Relaxed structures from a DFT study of these cases:
- (cyclopentadienyl)indium adsorbed on a full inhibitor layer of aniline (bound by aniline + OH* → C6H6N* + H2O; 4.5 per nm²) on amorphous Al2O3 with 7.2 OH per nm²
- the reaction O-H* + InCp → O-In* + CpH (InCp = (cyclopentadienyl)indium) at a full inhibitor layer of aniline (bound by aniline + OH* → C6H6N* + H2O; 4.5 per nm²) on amorphous Al2O3 with 7.2 OH per nm²
- the reaction [C6H5N]H* + InCp → [C6H5N]In* + CpH (InCp = (cyclopentadienyl)indium) at a full inhibitor layer of aniline (bound by aniline + OH* → C6H6N* + H2O; 4.5 per nm²) on amorphous Al2O3 with 7.2 OH per nm²
- (cyclopentadienyl)indium adsorbed on a full inhibitor layer of aniline (bound by aniline + OH* → C6H6N* + H2O; 4.5 per nm²), less one molecule per cell, on amorphous Al2O3 with 7.2 OH per nm²
- the reaction O-H* + InCp → O-In* + CpH (InCp = (cyclopentadienyl)indium) at a full inhibitor layer of aniline (bound by aniline + OH* → C6H6N* + H2O; 4.5 per nm²), less one molecule per cell, on amorphous Al2O3 with 7.2 OH per nm²
- the reaction [C6H5N]H* + InCp → [C6H5N]In* + CpH (InCp = (cyclopentadienyl)indium) at a full inhibitor layer of aniline (bound by aniline + OH* → C6H6N* + H2O; 4.5 per nm²), less one molecule per cell, on amorphous Al2O3 with 7.2 OH per nm²

They can include metastable forms and reference structures, such as a clean host or a free molecule. Learned potentials proposed many of the starting structures, and made any amorphous part.

A slab (Al36C24H33InN4O57), relaxed in r2SCAN+rVV10 with the first 52 atoms held:
155
Lattice="10.3634 0 0 -0.0736 10.699 0 0 0 32.5" pbc="T T F"
H 0.559 4.656 6
H 9.607 0.713 6.199
H 5.632 10.403 6.731
O 0.467 5.129 6.829
O 9.748 10.666 6.761
H 9.216 6.821 7.071
O 5.081 10.394 7.52
H 5.85 3.325 7.611
H 1.074 0.032 7.696
O 8.667 6.339 7.703
O 9.895 2.857 7.856
O 7.309 9.059 7.923
O 7.394 1.112 8.008
O 5.21 2.731 8.013
O 2.407 3.369 8.13
Al 9.449 4.684 8.081
Al 1.776 5.05 8.104
O 2.843 6.349 8.106
Al 8.641 10.293 8.097
O 1.708 0.529 8.281
Al 1.059 2.227 8.485
Al 5.694 1.061 8.626
O 7.882 4.029 8.639
O 9.609 8.793 8.656
Al 8.473 2.212 8.85
Al 5.698 9.097 8.78
Al 8.071 7.672 8.858
O 3.776 9.044 9.201
Al 3.864 3.176 9.336
O 0.419 4.942 9.326
O 9.387 0.712 9.424
Al 3.141 7.388 9.432
O 4.031 1.361 9.509
O 6.329 7.542 9.528
Al 2.936 10.63 9.5
O 5.972 10.427 9.972
Al 6.879 4.149 10.114
O 0.801 2.328 10.245
O 5.134 4.168 10.174
Al 10.305 8.272 10.16
O 1.593 7.613 10.329
O 9.011 7.104 10.36
O 7.605 2.534 10.503
O 2.728 4.054 10.619
Al 0.226 0.58 10.739
O 4.096 6.629 10.674
Al 0.954 4.024 10.781
O 1.936 10.629 10.955
O 7.274 5.504 11.122
Al 5.875 6.843 11.183
O 9.971 9.604 11.252
Al 4.009 4.947 11.604
Al 5.874 10.11 11.637
Al 8.893 5.924 11.694
O 10.082 4.572 11.956
Al 7.995 1.811 12.094
Al 2.011 7.289 12.092
O 9.709 1.295 12.21
O 6.369 8.454 12.203
O 4.388 10.545 12.503
O 6.872 0.526 12.606
O 2.489 5.654 12.567
O 5.243 5.956 12.617
O 4.473 3.557 12.737
O 0.305 7.464 12.68
Al 2.552 10.428 12.706
Al 10.111 9.165 12.903
O 2.751 8.557 13.086
O 7.555 3.095 13.174
O 2.305 1.474 13.338
O 8.654 5.954 13.496
O 0.886 10.277 13.533
Al 0.376 1.262 13.72
Al 5.963 3.395 13.73
Al 9.771 4.399 13.838
Al 3.475 2.623 13.855
Al 7.091 8.551 13.877
Al 5.387 0.274 14.01
O 8.835 8.634 13.958
O 0.15 2.896 14.325
Al 2.307 5.361 14.305
Al 5.134 6.179 14.318
Al 9.98 7.08 14.432
O 5.075 1.939 14.501
O 0.608 5.571 14.564
O 6.511 7.17 14.779
O 6.615 10.013 14.849
O 2.875 3.852 14.933
O 6.039 4.745 14.898
O 3.5 6.616 14.852
O 3.815 10.063 14.914
O 9.438 0.85 15.043
Al 2.845 8.359 14.965
Al 7.656 5.646 15.063
O 0.982 8.141 15.188
O 8.656 4.198 15.33
Al 9.275 2.574 15.723
Al 8.069 0.032 15.796
H 6.792 2.133 15.831
H 3.654 10.458 15.781
O 8.909 6.72 15.905
H 0.71 8.563 16.012
H 8.626 7.466 16.447
N 7.487 1.742 16.464
H 1.146 0.629 16.904
H 1.132 6.561 16.853
N 3.108 8.459 16.857
H 6.27 8.428 16.956
H 5.83 3.721 17.073
N 8.647 9.628 17.101
In 2.503 3.593 17.241
H 3.91 8.995 17.173
N 10.217 2.896 17.328
H 9.548 9.967 17.429
C 7.026 2.08 17.775
H 9.773 3.705 17.755
C 1.648 6.712 17.791
C 6.866 8.127 17.81
C 6.146 3.156 17.945
C 2.695 7.655 17.899
C 1 0.86 17.958
C 8.119 8.729 18.02
C 0.277 2.014 18.312
H 5.485 6.613 18.414
C 6.437 7.089 18.626
H 1.971 9.823 18.634
H 8.12 0.539 18.8
H 0.353 5.34 18.789
C 1.506 0.01 18.936
C 7.435 1.369 18.904
C 1.206 6.001 18.905
C 8.868 8.315 19.134
C 5.68 3.496 19.208
C 3.282 7.79 19.18
H 4.988 4.325 19.316
H 4.091 8.504 19.306
H 9.837 8.768 19.317
C 0.117 2.29 19.68
C 7.199 6.667 19.71
H 9.923 3.175 19.972
C 8.409 7.306 19.964
C 1.801 6.145 20.15
C 6.966 1.718 20.164
C 1.327 0.289 20.284
C 6.085 2.78 20.327
H 6.861 5.852 20.337
C 2.855 7.05 20.268
C 0.631 1.439 20.645
H 9.021 6.999 20.805
H 7.298 1.146 21.022
H 1.453 5.576 21.003
H 1.653 10.319 21.035
H 3.349 7.189 21.223
H 5.715 3.045 21.31
H 0.482 1.677 21.693

A slab (Al36C29H39InN4O57), relaxed in r2SCAN+rVV10 with the first 52 atoms held:
166
Lattice="10.3634 0 0 -0.0736 10.699 0 0 0 32.5" pbc="T T F"
H 0.559 4.656 6
H 9.607 0.713 6.199
H 5.632 10.403 6.731
O 0.467 5.129 6.829
O 9.748 10.666 6.761
H 9.216 6.821 7.071
O 5.081 10.394 7.52
H 5.85 3.325 7.611
H 1.074 0.032 7.696
O 8.667 6.339 7.703
O 9.895 2.857 7.856
O 7.309 9.059 7.923
O 7.394 1.112 8.008
O 5.21 2.731 8.013
O 2.407 3.369 8.13
Al 9.449 4.684 8.081
Al 1.776 5.05 8.104
O 2.843 6.349 8.106
Al 8.641 10.293 8.097
O 1.708 0.529 8.281
Al 1.059 2.227 8.485
Al 5.694 1.061 8.626
O 7.882 4.029 8.639
O 9.609 8.793 8.656
Al 8.473 2.212 8.85
Al 5.698 9.097 8.78
Al 8.071 7.672 8.858
O 3.776 9.044 9.201
Al 3.864 3.176 9.336
O 0.419 4.942 9.326
O 9.387 0.712 9.424
Al 3.141 7.388 9.432
O 4.031 1.361 9.509
O 6.329 7.542 9.528
Al 2.936 10.63 9.5
O 5.972 10.427 9.972
Al 6.879 4.149 10.114
O 0.801 2.328 10.245
O 5.134 4.168 10.174
Al 10.305 8.272 10.16
O 1.593 7.613 10.329
O 9.011 7.104 10.36
O 7.605 2.534 10.503
O 2.728 4.054 10.619
Al 0.226 0.58 10.739
O 4.096 6.629 10.674
Al 0.954 4.024 10.781
O 1.936 10.629 10.955
O 7.274 5.504 11.122
Al 5.875 6.843 11.183
O 9.971 9.604 11.252
Al 4.009 4.947 11.604
Al 5.886 10.116 11.642
Al 8.889 5.932 11.695
O 10.041 4.551 11.926
Al 8.019 1.81 12.085
Al 1.999 7.274 12.086
O 9.733 1.296 12.223
O 6.379 8.451 12.209
O 4.392 10.528 12.508
O 6.882 0.554 12.581
O 2.484 5.654 12.565
O 5.246 5.958 12.618
O 4.519 3.549 12.739
O 0.28 7.427 12.662
Al 2.55 10.397 12.694
Al 10.092 9.126 12.893
O 2.725 8.551 13.073
O 7.661 3.137 13.167
O 2.345 1.391 13.373
O 8.614 5.916 13.506
O 0.86 10.221 13.566
Al 0.369 1.198 13.747
Al 6.024 3.368 13.72
Al 3.517 2.582 13.84
Al 9.652 4.324 13.779
Al 7.087 8.52 13.896
Al 5.376 0.228 14.035
O 8.835 8.59 13.958
O 0.354 2.931 14.19
Al 2.283 5.361 14.314
Al 5.151 6.144 14.322
Al 9.973 7.022 14.426
O 5.128 1.921 14.478
O 0.548 5.483 14.508
H 1.249 3.246 14.563
O 2.688 3.759 14.8
O 3.515 6.589 14.84
O 6.509 7.148 14.817
O 6.661 10.011 14.813
O 6.072 4.712 14.895
Al 2.878 8.322 14.947
O 3.966 9.931 14.938
O 9.378 0.991 15.007
Al 7.663 5.626 15.105
O 1.02 7.982 15.206
O 8.685 4.135 15.35
Al 8.101 0.007 15.769
H 6.718 1.991 15.879
O 8.897 6.724 15.94
H 4.061 9.932 15.912
Al 9.133 2.545 16.038
H 1 7.817 16.161
H 8.654 7.588 16.348
N 7.426 1.658 16.535
H 1.809 0.929 16.872
H 4.979 6.715 16.902
N 3.023 8.537 16.852
N 8.72 9.482 16.95
H 9.725 9.616 17.039
H 4.929 2.472 17.057
H 2.367 9.229 17.206
N 10.306 2.81 17.337
In 0.873 4.787 17.443
H 6.168 8.94 17.48
C 6.826 1.808 17.834
C 4.328 6.688 17.766
C 1.588 1.08 17.929
C 5.501 2.227 17.948
C 3.296 7.633 17.873
C 8.169 9.241 18.226
C 0.608 2.043 18.273
C 6.801 8.981 18.364
H 5.362 5.036 18.641
H 3.038 10.43 18.619
H 8.315 4.905 18.827
C 4.566 5.761 18.768
C 2.307 0.401 18.904
H 8.598 1.235 18.899
C 7.563 1.535 18.981
C 2.562 7.642 19.073
C 4.912 2.338 19.202
H 1.77 8.374 19.2
H 3.881 2.661 19.278
H 7.708 6.488 19.304
H 10.027 9.496 19.28
C 8.969 9.264 19.373
H -0.002 6.518 19.619
C 6.247 8.779 19.623
C 0.415 2.271 19.656
C 8.262 5.613 19.67
H 5.186 8.578 19.71
C 3.81 5.764 19.936
H 10.041 3.011 19.952
C 2.822 6.731 20.086
C 6.966 1.636 20.228
C 9.619 5.975 20.183
C 2.068 0.618 20.258
C 5.636 2.028 20.345
C 1.119 1.566 20.622
C 8.412 9.043 20.624
H 4.001 5.039 20.718
H 6.6 4.579 20.836
C 7.604 4.976 20.85
C 7.048 8.806 20.759
H 2.641 0.082 21.004
H 2.231 6.769 20.994
H 7.551 1.407 21.11
H 5.17 2.1 21.321
C 9.722 5.578 21.469
H 9.052 9.059 21.498
H 0.928 1.771 21.67
H 6.615 8.631 21.736
C 8.471 4.956 21.882
H 0.221 5.708 22.11
H 8.281 4.552 22.868

A slab (Al36C24H33InN4O57), relaxed in r2SCAN+rVV10 with the first 52 atoms held:
155
Lattice="10.3634 0 0 -0.0736 10.699 0 0 0 32.5" pbc="T T F"
H 0.559 4.656 6
H 9.607 0.713 6.199
H 5.632 10.403 6.731
O 0.467 5.129 6.829
O 9.748 10.666 6.761
H 9.216 6.821 7.071
O 5.081 10.394 7.52
H 5.85 3.325 7.611
H 1.074 0.032 7.696
O 8.667 6.339 7.703
O 9.895 2.857 7.856
O 7.309 9.059 7.923
O 7.394 1.112 8.008
O 5.21 2.731 8.013
O 2.407 3.369 8.13
Al 9.449 4.684 8.081
Al 1.776 5.05 8.104
O 2.843 6.349 8.106
Al 8.641 10.293 8.097
O 1.708 0.529 8.281
Al 1.059 2.227 8.485
Al 5.694 1.061 8.626
O 7.882 4.029 8.639
O 9.609 8.793 8.656
Al 8.473 2.212 8.85
Al 5.698 9.097 8.78
Al 8.071 7.672 8.858
O 3.776 9.044 9.201
Al 3.864 3.176 9.336
O 0.419 4.942 9.326
O 9.387 0.712 9.424
Al 3.141 7.388 9.432
O 4.031 1.361 9.509
O 6.329 7.542 9.528
Al 2.936 10.63 9.5
O 5.972 10.427 9.972
Al 6.879 4.149 10.114
O 0.801 2.328 10.245
O 5.134 4.168 10.174
Al 10.305 8.272 10.16
O 1.593 7.613 10.329
O 9.011 7.104 10.36
O 7.605 2.534 10.503
O 2.728 4.054 10.619
Al 0.226 0.58 10.739
O 4.096 6.629 10.674
Al 0.954 4.024 10.781
O 1.936 10.629 10.955
O 7.274 5.504 11.122
Al 5.875 6.843 11.183
O 9.971 9.604 11.252
Al 4.009 4.947 11.604
Al 5.885 10.118 11.643
Al 8.889 5.931 11.693
O 10.045 4.552 11.931
Al 8.02 1.81 12.087
Al 2.001 7.274 12.086
O 9.736 1.3 12.223
O 6.377 8.453 12.208
O 4.392 10.531 12.511
O 6.884 0.553 12.581
O 2.482 5.653 12.566
O 5.244 5.958 12.617
O 4.516 3.549 12.743
O 0.282 7.428 12.662
Al 2.552 10.397 12.694
Al 10.094 9.127 12.892
O 2.728 8.55 13.073
O 7.656 3.134 13.17
O 2.343 1.395 13.373
O 8.617 5.918 13.503
O 0.865 10.221 13.561
Al 0.38 1.201 13.742
Al 6.021 3.365 13.724
Al 3.514 2.584 13.847
Al 9.66 4.334 13.784
Al 7.086 8.525 13.894
Al 5.377 0.229 14.04
O 8.835 8.592 13.953
O 0.35 2.933 14.206
Al 2.282 5.358 14.314
Al 5.145 6.145 14.321
Al 9.971 7.029 14.424
O 5.125 1.921 14.486
O 0.55 5.49 14.525
H 1.245 3.249 14.589
O 2.683 3.759 14.804
O 3.51 6.587 14.844
O 6.505 7.151 14.808
O 6.665 10.016 14.816
O 6.068 4.714 14.893
Al 2.872 8.321 14.95
O 3.967 9.928 14.938
O 9.394 0.982 15.002
Al 7.656 5.629 15.094
O 1.012 7.991 15.204
O 8.684 4.143 15.348
Al 8.114 0.004 15.769
H 6.726 1.985 15.915
O 8.886 6.727 15.93
H 4.047 9.936 15.914
Al 9.156 2.546 16.01
H 0.998 7.828 16.161
H 8.649 7.591 16.343
N 7.457 1.653 16.546
H 1.891 1.078 16.722
H 5.001 6.757 16.89
N 3 8.535 16.853
N 8.741 9.463 16.928
H 9.751 9.566 16.989
H 5.019 2.565 17.165
H 2.343 9.225 17.211
N 10.32 2.857 17.311
H 6.183 9.049 17.515
In 0.53 4.946 17.568
C 1.711 1.202 17.79
C 4.386 6.75 17.781
C 6.921 1.841 17.869
C 3.337 7.674 17.893
C 5.625 2.324 18.034
C 0.704 2.112 18.197
C 8.215 9.21 18.211
C 6.84 9.026 18.382
H 3.24 10.599 18.381
C 2.501 0.536 18.717
H 5.522 5.187 18.696
C 4.7 5.884 18.816
H 8.71 1.191 18.862
C 7.7 1.556 18.985
C 2.652 7.716 19.121
H 1.846 8.431 19.247
H 10.114 9.316 19.214
C 5.11 2.508 19.311
C 9.048 9.144 19.333
H 4.1 2.884 19.425
C 0.561 2.296 19.593
C 6.31 8.814 19.647
H 5.241 8.675 19.758
H 10.15 2.975 19.936
C 3.997 5.921 20.015
C 2.315 0.715 20.085
C 2.979 6.858 20.161
C 7.177 1.736 20.256
C 5.881 2.212 20.427
C 1.341 1.607 20.513
C 8.513 8.919 20.593
H 2.945 0.19 20.793
H 4.252 5.246 20.823
C 7.141 8.76 20.76
H 7.791 1.494 21.116
H 2.424 6.919 21.09
H 5.474 2.348 21.422
H 9.175 8.881 21.45
H 1.185 1.775 21.573
H 6.723 8.589 21.744
